Calculated properties

With r2SCAN on HSE06 geometries, we obtain for an Al–H defect pair (Al_Mg–H_i) in rock salt MgO (charge +1, spin 1/2, about Cs symmetry, nucleus: Mg with 1 H at 1.84 Å and 6 O at 2.03 to 2.43 Å, 1.84 Å from the atom with the most spin) (remark: this charge is never the stable one; the isotropic part lacks core polarization) an isotropic part of the ²⁵Mg hyperfine tensor of -1.21 MHz and an axial component b of the ²⁵Mg hyperfine tensor (A∥ = A_iso + 2b) of -0.94 MHz.